## monoclinic AcY2Tl3Te6 (space group C2/m, #12)
HSE results
mixing energy relative to AcTlTe2 and YTlTe2 in the R-3m structure: 8.898 meV atom⁻¹